[r²SCAN and r²SCAN+rVV10] BaSb [P-6m2] (remark: signs depend on the cell's orientation): electrons' part of the Pockels coefficient (r22) = 0.90 pm/V
[DFT (r2SCAN)] barium carbonate [R3m] (remark: signs depend on the cell's orientation): electrons' part of the Pockels coefficient (r22) = -1.56 pm/V, electrons' part of the Pockels coefficient (r33) = 0.82 pm/V, electrons' part of the Pockels coefficient (r13) = -0.22 pm/V, electrons' part of the Pockels coefficient (r51) = -0.28 pm/V
[DFT (r2SCAN)] Mg2CdZnO4 [I-42m] (remark: signs depend on the cell's orientation): electrons' part of the Pockels coefficient (r41) = -1.63 pm/V, electrons' part of the Pockels coefficient (r63) = -1.58 pm/V
[DFT (r2SCAN)] Rb2PbO3 [Cmc21] (remark: signs depend on the cell's orientation): electrons' part of the Pockels coefficient (r23) = 1.76 pm/V, electrons' part of the Pockels coefficient (r42) = 1.47 pm/V, electrons' part of the Pockels coefficient (r51) = -0.87 pm/V, electrons' part of the Pockels coefficient (r13) = -1.11 pm/V, electrons' part of the Pockels coefficient (r33) = -0.78 pm/V
[r²SCAN and r²SCAN+rVV10] Ba5OSe4 [I4] (remark: signs depend on the cell's orientation): electrons' part of the Pockels coefficient (r51) = 0.08 pm/V, electrons' part of the Pockels coefficient (r33) = -1.31 pm/V, electrons' part of the Pockels coefficient (r13) = 0.08 pm/V, electrons' part of the Pockels coefficient (r41) = 0.00 pm/V
[DFT (r2SCAN)] Zn3GaB6PO12 [R3m] (remark: signs depend on the cell's orientation): electrons' part of the Pockels coefficient (r33) = -0.08 pm/V, electrons' part of the Pockels coefficient (r22) = -0.23 pm/V, electrons' part of the Pockels coefficient (r51) = 0.16 pm/V, electrons' part of the Pockels coefficient (r13) = 0.16 pm/V
[DFT (r2SCAN)] BaAlGeH [P3m1] (remark: signs depend on the cell's orientation): electrons' part of the Pockels coefficient (r33) = -10.3 pm/V, electrons' part of the Pockels coefficient (r51) = -1.61 pm/V, electrons' part of the Pockels coefficient (r22) = -0.38 pm/V, electrons' part of the Pockels coefficient (r13) = -1.25 pm/V
[DFT (r2SCAN)] Na4MgGe2Se6 [C2] (remark: signs depend on the cell's orientation): electrons' part of the Pockels coefficient (r22) = -1.60 pm/V, electrons' part of the Pockels coefficient (r32) = 0.45 pm/V, electrons' part of the Pockels coefficient (r52) = -0.13 pm/V, electrons' part of the Pockels coefficient (r61) = 0.24 pm/V, electrons' part of the Pockels coefficient (r41) = -0.13 pm/V, electrons' part of the Pockels coefficient (r43) = 0.40 pm/V